Calculated properties

At the G0W0 with spin-orbit coupling level, ordered Hf₀.₇₅Zr₀.₂₅O₂ (P1, triclinic) shows a calculated band gap of 6.17 eV.
At the r2SCAN meta-GGA level, the (210) face of ScZr₂Sb (P4₂/mmc, tetragonal) shows a work function of 3.61 eV.
According to r2SCAN meta-GGA, Ca₆MnN₅ (P6₃/mcm, hexagonal) has a shear modulus of 42 GPa and a Young's modulus of 108 GPa.
At the r2SCAN meta-GGA level, the (221) surface of HoIr (Pm-3m) shows a surface energy of 1.77 J/m².